Simulation summary

r2SCAN+rVV10//rev-vdW-DF2 predicts that MoO2I2* + H* → MoO2I* + HI* on Mo(111) (remark: this method puts whole depositions too far uphill; a bond is so stretched that an adsorbate may be little more than its pieces; a pose with a barely broken bond is lower) has a reaction energy E_rxn, non-interacting separate adsorbates of 2.48 eV.
r2SCAN ΔSCF on r2SCAN+rVV10 geometries gives a C atom (bonded to H, 2 C and Hf; C-C 1.41 to 1.42 Å, C-Hf 2.53 Å; one of 5 alike) of intact adsorbed HfCp2Cl2 on hydroxylated monoclinic ZrO2(-111), with 4.5 bridging OH per nm² (coverage 0.75 per nm²) (remark: its lab check passed, but had no case like this; partly dissociated, with a bond stretched by over 18%; at best metastable, as a reacted form is lower; a bond of the surface opens) a C 1s core ionization energy (relative to the vacuum level of the surface with no adsorbate, calibrated using one experimental peak) of 289.22 eV.
RPBE//r2SCAN+rVV10 gives the reaction N-H* + Mg(EtCp)2 → N-Mg(EtCp)* + EtCpH (first ligand exchange) on β-Si3N4(0001) with respective NH2 and NH surface densities of 6.0 and 6.0 nm⁻² (1.50 nm² supercell) (remark: not checked against measurements; includes a rearrangement after desorption) a desorption energy E_des of the gaseous product of -1.00 eV.
optB88-vdW//rev-vdW-DF2 predicts that the reaction Si2Cl6* → SiCl2SiCl3* + Cl* on Co/Si-terminated CoSi(100) precovered with 1.9 (Cp) per nm² (surface cell area 1.56 nm²) (remark: the same calculation in rev-vdW-DF2 missed its lab check on clean surfaces' barriers) has an Ea from the adsorbed reactant of 0.07 eV and a saddle-point energy with respect to the gaseous reactant of -1.99 eV.
r2SCAN with half a core hole gives the O atom (of those within 4 Å) whose 1s level changes most at an O vacancy (charge 0) in amorphous mixed oxide of indium, gallium and zinc in the atomic proportions 5:1:6 (remark: such values missed their lab check; a learned potential made the glass; some sites may ionize in a larger cell; some sites include a lasting rearrangement of the glass) a site-averaged O K-edge onset shift ΔE_onset for O bonded to 1 Ga and 3 Zn (3 sites, relative to the same atom in the defect-free cell) of -0.42 eV, an O K-edge XANES onset-energy shift relative to the defect-free host at the same atom, averaged over the 3 sites coordinated by 2 In, 1 Ga and 1 Zn of -0.34 eV, a site-averaged O K-edge onset shift ΔE_onset for O bonded to 1 In and 3 Zn (5 sites, relative to the same atom in the defect-free cell) of -0.16 eV, a ⟨ΔE_centroid⟩ (O K-edge XAS, same atom with defect minus without, mean over 26 sites) of -0.09 eV, an O K-edge XANES centroid shift vs. the same atom without the defect (min of 26 sites) of -0.60 eV and a defect-induced shift of the O K-edge XAS centroid for the same atom (highest of 26 sites) of 0.35 eV.
RPBE gives Zn diffusion along the (11-21)[1-100] symmetric tilt grain boundary in hcp Ru (remark: the same calculation in r2SCAN missed its lab check) an excess energy of Zn on a substitutional site over the most favorable Zn configuration there of 0.00 eV and an energy of the Zn_Ru–v_Ru pair above the most favourable Zn configuration there of 1.64 eV.
PBE0-D3(BJ)/SMD//B3LYP-D4 with no outer waters gives the aqueous conversion of [Ce(C10H12N2O8)(H2O)2] (distorted dodecahedral, singlet, ligand bound by 2 amine N and 4 carboxyl O) to [Ce(C10H12N2O8)(H2O)3] (tricapped trigonal prismatic, singlet, ligand bound by 2 amine N and 4 carboxyl O) (balanced by liquid water; ligand, in any protonation state: ethylenediaminetetraacetate) (remark: not checked against measurements) a change in standard Gibbs free energy at 25 °C of 40.7 kJ/mol.
r2SCAN ΔSCF on r2SCAN+rVV10 geometries gives a C atom (bonded to 2 C and N) of intact adsorbed aniline on (0001) surface of AlN with three fluorine atoms for every four outermost aluminum atoms (adsorption density 1.00 nm⁻²) (remark: not checked against measurements; the slab has an unscreened polarization field; a bond of the surface opens) a ΔEB(C 1s) relative to C bound to N and 2 C in aniline(g) of 1.40 eV, an initial-state part of the C 1s shift (relative to C bonded to N and 2 C in gaseous aniline) of 3.03 eV and a final-state (screening) part of the C 1s shift (relative to C bonded to N and 2 C in gaseous aniline) of -1.63 eV.
HSE predicts that the tin-carbon pair (Sn_{In}–C_{O}) in bixbyite diindium trioxide (charge 0, spin 1/2, on the In site with 6 O at a mean 2.18 Å, about C1 symmetry, nucleus: In with 5 O at 2.12 to 2.29 Å and 1 C at 2.40 Å, 2.4 Å from the atom with the most spin) (remark: the isotropic part lacks core polarization) has a ¹¹⁵In isotropic hyperfine constant of 437 MHz and an anisotropic ¹¹⁵In hyperfine interaction constant b (A∥ = a + 2b) of 44.2 MHz.
PBEsol on HSE06 geometries gives a gallium-on-phosphorus antisite in gallium monophosphide (charge +1, spin 3/2, about Td symmetry, nucleus: P with 4 Ga at 2.35 to 2.36 Å, 7.72 Å from the atom with the most spin, mean of 12 alike) (remark: the ground state is unsure) a Voronoi atomic spin population ρ of 0.018 electrons.
ωB97M-V//r2SCAN+rVV10 predicts that the reaction H2(g) + CH3* → H* + CH4(g) (exchange with a surface group; the molecule's H atom bonds to the surface group's C atom, and the rest of the molecule stays on the surface) at a surface In atom on otherwise unpassivated InP(110) surface (with an H-terminated P neighbour, 1.47 nm² supercell) (remark: not checked against measurements) has a binding energy before reaction (negative if bound) of -0.13 eV, a net reaction energy including product desorption, from separated reactants to separated products of -0.07 eV, an energy of the adsorbed products relative to the separated reactants, before desorption of -0.36 eV and an E_des of the gaseous product of 0.29 eV.
PBEsol on r2SCAN geometries predicts that the recoil ejection of F from the surface of reconstructed amorphous InGaZnO4 with OH, plus 0.9 HF per nm² (primary knock-on atom F, 0.22 Å deeper than the outermost atom, 1 F–Ga bond to the slab, directed along the normal toward vacuum, 1.16 nm² cell, 0 K) (remark: not checked against measurements; a learned potential made the glass) has an energy to remove a neutral F atom to infinity without relaxation of 5.82 eV.
r²SCAN predicts that an O atom (bonded to 1 Ga and 2 Zn; 2.89 Å from the defect) at an O vacancy (charge 0; the missing O was bonded to 2 Ga and 1 Zn; nearest metals Ga at 1.6 Å, Zn at 1.7 Å, Ga at 2.8 Å, Zn at 3.0 Å and Ga at 3.2 Å) in amorphous Ga-Zn-O with Ga:Zn = 1:1 (remark: not checked against measurements; a learned potential made the glass; with the core hole its sign may differ) has an O 1s binding energy shift in the initial-state approximation, relative to the O mean in the pristine film of -0.49 eV and a change in the atom's initial-state O 1s binding energy on introducing the defect of 0.01 eV.
binary-encounter-Bethe (BEB) theory on G0W0 levels//ωB97X-D3(BJ) predicts that gaseous Cr(CO)4 (name: tetracarbonylchromium) (remark: not checked against measurements) has a maximum total electron ionization cross section σ_max of 16.8 Å² and an incident electron energy at maximum ionization cross section of 92 eV.
RPBE on rescaled PBEsol geometries gives the [010]-oriented step edge on the (100) face of cubic nickel in Fm-3m (single-layer height, without reconstruction) (remark: not checked against measurements; not resolved from the numerical error) a step interaction parameter A (E_int/L = A/w² for step length L and terrace width w) of -12 meV Å.
LDA on r2SCAN+rVV10 geometries predicts that a free-standing (01-12) film of 8 cation layers cut from α (corundum, R-3c) Al2O3 (indexed on a 4.8 × 4.8 × 13.0 Å cell, 2×2 cell, bare, doped with 2 Mg for Al and 1 O vacancy per 97 Å² cell, dopants in the outermost cation layer) (remark: not checked against measurements) has a solution energy (taking up rock-salt MgO and giving off corundum) of 0.334 eV per Mg and a change in the vacuum level difference across the slab relative to the undoped slab (surface closer to the dopants minus surface farther away) of -0.46 eV.
PBEsol on rescaled r2SCAN geometries predicts that a self-supporting film (orientation (001), thickness 1.23 nm) of orthorhombic palladium monosilicide in Pnma (atomic layers: 16, termination: Si on Pd (both surfaces), as-cut outer layer spacing: 0.73 Å) has a N(EF) of 0.535 states/(eV atom).
r²SCAN gives InAs (space group F-43m) doped with 5.6×10²⁰ cm⁻³ Ti occupying 3.12% of the In sublattice (dopants neutral and periodically arranged, cell fixed at undoped r2SCAN+rVV10, Wyckoff site symmetry -42m, no SOC) (remark: not checked against measurements; another form is close in energy, and other methods may prefer it) a total spin moment per impurity of 0.93 Bohr magnetons, a magnetic moment of the titanium atom of 0.79 Bohr magnetons and a magnetic moment μNN on the neighbors of Ti of -0.07 Bohr magnetons.
HSE06 on r2SCAN geometries gives a Zn atom (bonded to 4 O at 1.97 to 2.08 Å) in amorphous In-Zn-O with In:Zn = 1:2 (defect-free, melt-quenched sample 4) (remark: such values missed their lab check; a learned potential made the glass) a ⁶⁷Zn quadrupole coupling constant (C_Q) of -18.7 MHz.
GGA-PBEsol predicts that gold at an interstitial site in argutite (germanium(IV) oxide) (ground-state configuration along the migration path) (remark: not checked against measurements) has a charge-state +3 relaxation volume, Fermi level pinned to the valence band edge of 26.1 Å^3 and a ΔV_rel (q = +3, EF = EC) of 50.8 Å^3.
r²SCAN predicts that an O atom (bonded to 3 In and 1 Ga at 1.86 to 2.38 Å) in amorphous mixed oxide of indium, gallium and zinc in the atomic proportions 3:2:1 (defect-free, melt-quenched sample 5) (remark: such values missed their lab check; a learned potential made the glass) has a NQCC C_Q for ¹⁷O of 3.65 MHz and an electric field gradient asymmetry parameter of 0.63.
RPBE ΔSCF on r2SCAN+rVV10 geometries predicts that a Ti atom (in Cl3Ti; bonded to 3 Cl, and to 3 Au of the surface) of the adsorbed product of the step TiCl4 → TiCl3* + Cl* on bare Au(111) surface (adsorption density 0.86 nm⁻²) (remark: not checked against measurements; the real surface's full reconstruction is left out; the product may have lower forms; less sure for a transition metal in a compound) has a XPS chemical shift of Ti 2p3/2 vs. Ti bonded to 4 Cl in TiCl4(g) (adsorbate-free surface work function added) of -4.12 eV.
B3LYP-D4/C-PCM with 12 explicit outer waters predicts that aqueous [Sn(C2H3O2)2(H2O)2] (seesaw, singlet, ligand bound by 2 carboxyl O; ligand, in any protonation state: acetate) has a mean length of the Sn–O bonds to the ligand's carboxyl donors of 2.221 Å, a Sn–water bond distance (avg.) of 2.502 Å, a number of H-bonds donated to outer-shell waters of 3 and a hydrogen-bond number NHB (donor: outer waters, acceptor: solute) of 5.
HSE06 on r2SCAN geometries predicts that an O atom (of a hydroxyl; neighbours Zn at 1.99 Å (which has 4 O), Zn at 1.99 Å (4 O), Zn at 1.99 Å (4 O); H at 1.033 Å; 1.03 Å from the defect) at interstitial H (charge +1; as a hydroxyl; nearest metals Zn at 2.4 Å, Zn at 2.4 Å, Zn at 2.5 Å, Zn at 2.5 Å and In at 3.0 Å) in amorphous In-Zn oxide (In:Zn = 1:3) (remark: such values missed their lab check; a learned potential made the glass; includes a lasting rearrangement of the glass; the sign means little, as η is near 1) has a NQCC C_Q for ¹⁷O of 2.50 MHz and an electric field gradient asymmetry parameter of 0.87.
r2SCAN with HSE06 band edges predicts that platinum at an interstitial site in trigonal lithium metaniobate (remark: a lower state may be missing; spin-orbit coupling matters here, and is left out; less sure for a partly filled d or f shell; an unsure finite-size correction; the host's gap is unsure; the guest may have taken a host atom's site) has a (5+/4+) level relative to the valence band maximum of 1.00 eV, a (5+/4+) level's depth below the conduction band minimum of 4.03 eV, a (4+/2+) level relative to the valence band maximum of 3.25 eV and a (4+/2+) level's depth below the conduction band minimum of 1.78 eV.
PBE0-D4//rev-vdW-DF2 gives gaseous Pt2(CO)2Cl4 in the saturated vapor over solid Pt2(CO)2Cl4 (molecular solid, space group: P42/m, formula units per primitive cell: 2) (remark: the same calculation in rev-vdW-DF2 missed its lab check on differences between like compounds; melting and decomposition are ignored; this method overstates metal-organics' vapor pressures, on average over tenfold) a vapour-phase mole fraction at the temperature where the vapour pressure reaches 1 Torr of 1.
DD-r2SCAN predicts that the vacancy-tellurium pair (V_{As}–Te_{As}) in gallium monoarsenide (spin-polarized, total moment 1 μB at charge state +1 and 0 μB at charge state 0) (remark: one charge is never the lowest (negative U); from an extrapolated curve; such values missed their lab check) has a Franck–Condon shift dFC in charge state +1, from the geometry of charge state 0 of 0.45 eV.
G0W0@ωB97X-D3(BJ)//ωB97X-D3(BJ) gives gaseous RhI(CO)3 (name: tricarbonyliodorhodium) (remark: not checked against measurements) a binding energy of occupied level 7, counted from the highest, with levels of like energy grouped of 11.5 eV, a binding energy of occupied level 8, counted from the highest, with levels of like energy grouped of 15.3 eV, a binding energy of occupied level 9, counted from the highest, with levels of like energy grouped of 16.7 eV, a binding energy of occupied level 10, counted from the highest, with levels of like energy grouped of 17.1 eV, a binding energy of occupied level 11, counted from the highest, with levels of like energy grouped of 17.6 eV and a binding energy of occupied level 12, counted from the highest, with levels of like energy grouped of 19.8 eV.
HISS gives C on Si's site near the interface of nitrided SiO2 on the polar faces of 4H-SiC (0.9 Å into the amorphous SiO2 from interface 2, the C face, (000-1), of 4H-SiC against nitrided SiO2, at a site bonded to 1 C + 3 O) (remark: one site in one model; shallow levels aren't counted; includes a wider rearrangement of the stack) a stable charge state q at EF = EV (4H-SiC) of 2 e and a lowest-formation-energy charge state at the 4H-SiC conduction band minimum of 0.00 e.
ωB97X-D3(BJ) predicts that vapor-phase SiHCl insertion into a bond of BBr3 producing BBr2SiHBrCl has a product B-Br distance for the bond that was broken of 3.33 Å, a Mayer bond order of the broken B-Br bond in the product of 0.04, a length of the new boron–silicon bond in the reaction product of 2.00 Å, a Mayer bond order of the new B-Si bond in the product of 0.90, a length of the new silicon–bromine bond in the reaction product of 2.21 Å and a Mayer bond order of the new Si-Br bond in the product of 1.16.
r2SCAN+rVV10 gives the reaction Y-O-H* + SiMe3(NMe2) → Y-O-SiMe3* + HNMe2 (next cycle's ligand exchange; following O-H* + YCp3 → O-Y(C5H5)2* + CpH and then O-Y(C5H5)2* + H2O → O-Y(C5H5)(OH)* + CpH and then O-Y(C5H5)(OH)* + H2O → O-Y(OH)2* + CpH; the grafted Y is bonded to three O and one OH of the surface) on (101) surface of α-cristobalite SiO2 with 4.9 Q³ silanols per nm² (1.63 nm² supercell) (remark: this method missed its lab check on barriers; a barrierless path may exist; a surface group had already gained or lost an atom, unlike in the equation; the reference surface relaxed to a lower form; the starting fragment isn't quite the equation's) an intrinsic activation energy (adsorbed state to transition state) of 1.35 eV, a transition-state energy relative to the separated reactants of 0.48 eV, an E(TS) − E(adsorbed products) of 1.81 eV and an effective activation barrier E_eff (maximum height of any state above any preceding state, desorption included) of 1.35 eV.
ωB97X-D3(BJ) gives the gas-phase oxidative addition TaHCp2 + CH3OH → TaH2(CH3O)Cp2 a q(Ta) (Hirshfeld, reactant 1) of 0.24 e, a length of the oxygen–hydrogen bond that reacts in the second reactant of 0.96 Å, a MBO of the reacting O–H bond in reactant 2 of 0.98 and a Hirshfeld (stockholder) charge of oxygen in the second reactant of -0.26 e.